## CdZn5S4Te2 in P3m1, trigonal
r2SCANh results
calculated smallest direct gap: 1.208 eV

## B3PAsSb in P3m1, trigonal, -2.25% biaxial strain in the (0001) plane, other dimensions held
DFT-HSE06 results
calculated smallest direct gap: 2.628 eV
energy relative to the unstrained cell: 17.64 meV/atom
mean in-plane stress, positive in tension: -9.146 GPa

## Cu4TiTe4 in I-42m, tetragonal
DFT-PBEsol results
calculated smallest direct gap: 1.167 eV

## NaIrTe2 in R3m, rhombohedral
GW (G0W0 from r2SCAN) results
calculated smallest direct gap: 1.291 eV